Q: What does SevenNet-l3i5 (machine-learned potential) give for WYP₃ (Cmcm, no. 63) (remark: doubtful: it relaxed to a cell whose proportions differ from the given one's by over 8%)?
A: The Voigt–Reuss–Hill shear modulus is 19.55 GPa, the Hill-averaged Young's modulus is 54.18 GPa, the polycrystalline Poisson's ratio ν (Hill average) is 0.386, the vL (polycrystal) is 4.808 km s⁻¹, the shear sound speed (polycrystalline) is 2.071 km s⁻¹ and the Debye temperature derived from elastic moduli is 233.2 K.